Q: What does a collision-limit estimate on ωB97M(2)//PBE0-D3(BJ) give for the gas-phase reaction [InCl2(OAc)]2 → 2 InCl2(OAc) (remark: not checked against measurements)?
A: The log10 of an upper bound on the high-pressure rate constant in s⁻¹ at 200 °C is 7.3, the log10 of an upper bound on the high-pressure rate constant in s⁻¹ at 300 °C is 9.3 and the log10 of an upper bound on the high-pressure rate constant in s⁻¹ at 400 °C is 10.7.

Q: What does a collision-limit estimate on ωB97M-V//PBE0-D3(BJ) give for the gas-phase reaction Ca(C5Me5)2 → Ca(C5Me5) + C5Me5 (remark: not checked against measurements)?
A: The log10 of an upper bound on the high-pressure rate constant in s⁻¹ at 200 °C is -20.4, the log10 of an upper bound on the high-pressure rate constant in s⁻¹ at 300 °C is -13.5 and the log10 of an upper bound on the high-pressure rate constant in s⁻¹ at 400 °C is -8.6.

Task: estimate the result of a collision-limit estimate on PBE0-D3(BJ) for the gas-phase reaction InH2(CF3) → InH2 + CF3 (remark: not checked against measurements).
Answer: log10 of an upper bound on the high-pressure rate constant in s⁻¹ at 400 °C -1.8

Q: What does a collision-limit estimate on ωB97M-V//PBE0-D3(BJ) give for the gas-phase reaction LaCp2(iPr) → LaCp2 + iPr (remark: not checked against measurements)?
A: The log10 of an upper bound on the high-pressure rate constant in s⁻¹ at 200 °C is -6.3, the log10 of an upper bound on the high-pressure rate constant in s⁻¹ at 300 °C is -1.5 and the log10 of an upper bound on the high-pressure rate constant in s⁻¹ at 400 °C is 1.8.

Q: What does a collision-limit estimate on ωB97M-V//PBE0-D3(BJ) give for the gas-phase reaction Hf(nPr)(OMe)3 → Hf(OMe)3 + nPr (remark: not checked against measurements)?
A: The log10 of an upper bound on the high-pressure rate constant in s⁻¹ at 200 °C is -13.4, the log10 of an upper bound on the high-pressure rate constant in s⁻¹ at 300 °C is -7.4 and the log10 of an upper bound on the high-pressure rate constant in s⁻¹ at 400 °C is -3.3.

Task: estimate the result of a collision-limit estimate on PBE0-D3(BJ) for the gas-phase reaction Ru(CO)4(NCMe) → Ru(CO)4 + MeCN (NCMe: acetonitrile) (remark: not checked against measurements).
Answer: log10 of an upper bound on the high-pressure rate constant in s⁻¹ at 200 °C 8.7 and log10 of an upper bound on the high-pressure rate constant in s⁻¹ at 300 °C 10.4

Q: What does a collision-limit estimate on ωB97M-V//PBE0-D3(BJ) give for the gas-phase reaction LaCp2(vinyl) → LaCp2 + vinyl (remark: not checked against measurements)?
A: The log10 of an upper bound on the high-pressure rate constant in s⁻¹ at 200 °C is -18.0, the log10 of an upper bound on the high-pressure rate constant in s⁻¹ at 300 °C is -11.4 and the log10 of an upper bound on the high-pressure rate constant in s⁻¹ at 400 °C is -6.8.

Q: What does a collision-limit estimate on ωB97M-V//PBE0-D3(BJ) give for the gas-phase reaction TaCl5(PH3) → TaCl5 + PH3 (remark: not checked against measurements)?
A: The log10 of an upper bound on the high-pressure rate constant in s⁻¹ at 200 °C is 10.5, the log10 of an upper bound on the high-pressure rate constant in s⁻¹ at 300 °C is 11.6 and the log10 of an upper bound on the high-pressure rate constant in s⁻¹ at 400 °C is 12.4.

Q: What does a collision-limit estimate on CCSD(T)//PBE0-D3(BJ) give for the gas-phase reaction Hf(OMe)3(OtBu) → Hf(OMe)3 + OtBu (remark: not checked against measurements)?
A: The log10 of an upper bound on the high-pressure rate constant in s⁻¹ at 200 °C is -36.1, the log10 of an upper bound on the high-pressure rate constant in s⁻¹ at 300 °C is -26.2 and the log10 of an upper bound on the high-pressure rate constant in s⁻¹ at 400 °C is -19.2.

Q: What does a collision-limit estimate on r2SCAN-D4//PBE0-D3(BJ) give for the gas-phase reaction W(SiMe3)F5 → WF5 + SiMe3 (remark: not checked against measurements)?
A: The log10 of an upper bound on the high-pressure rate constant in s⁻¹ at 200 °C is -2.1 and the log10 of an upper bound on the high-pressure rate constant in s⁻¹ at 300 °C is 1.7.

Q: What does a collision-limit estimate on CCSD(T)//PBE0-D3(BJ) give for the gas-phase reaction MoCl5(NH3) → MoCl5 + NH3 (remark: not checked against measurements)?
A: The log10 of an upper bound on the high-pressure rate constant in s⁻¹ at 200 °C is 5.8, the log10 of an upper bound on the high-pressure rate constant in s⁻¹ at 300 °C is 7.8 and the log10 of an upper bound on the high-pressure rate constant in s⁻¹ at 400 °C is 9.2.

Task: estimate the result of a collision-limit estimate on ωB97M-V//PBE0-D3(BJ) for the gas-phase reaction In(SiH3)Cl2 → InCl2 + SiH3 (remark: not checked against measurements).
Answer: log10 of an upper bound on the high-pressure rate constant in s⁻¹ at 200 °C -11.1, log10 of an upper bound on the high-pressure rate constant in s⁻¹ at 300 °C -6.0 and log10 of an upper bound on the high-pressure rate constant in s⁻¹ at 400 °C -2.4

Task: estimate the result of a collision-limit estimate on CCSD(T)//PBE0-D3(BJ) for the gas-phase reaction Si(NMe2)3(O2CH) → Si(NMe2)3 + O2CH (remark: not checked against measurements; a large T1 diagnostic; the program warned about an electronic state).
Answer: log10 of an upper bound on the high-pressure rate constant in s⁻¹ at 200 °C -39.2, log10 of an upper bound on the high-pressure rate constant in s⁻¹ at 300 °C -28.8 and log10 of an upper bound on the high-pressure rate constant in s⁻¹ at 400 °C -21.6

Q: What does a collision-limit estimate on r2SCAN-D4//PBE0-D3(BJ) give for the gas-phase reaction Ti(OMe)3(SMe) → Ti(OMe)3 + SMe (remark: not checked against measurements)?
A: The log10 of an upper bound on the high-pressure rate constant in s⁻¹ at 200 °C is -13.7, the log10 of an upper bound on the high-pressure rate constant in s⁻¹ at 300 °C is -7.9 and the log10 of an upper bound on the high-pressure rate constant in s⁻¹ at 400 °C is -3.9.

Task: estimate the result of a collision-limit estimate on PBE0-D3(BJ) for the gas-phase reaction TiCl3(OMe) → TiCl2(OMe) + Cl (remark: not checked against measurements).
Answer: log10 of an upper bound on the high-pressure rate constant in s⁻¹ at 200 °C -24.8, log10 of an upper bound on the high-pressure rate constant in s⁻¹ at 300 °C -17.4 and log10 of an upper bound on the high-pressure rate constant in s⁻¹ at 400 °C -12.3

Task: estimate the result of a collision-limit estimate on r2SCAN-D4//PBE0-D3(BJ) for the gas-phase reaction YCl3(NCMe) → YCl3 + MeCN (NCMe: acetonitrile) (remark: not checked against measurements).
Answer: log10 of an upper bound on the high-pressure rate constant in s⁻¹ at 200 °C 2.6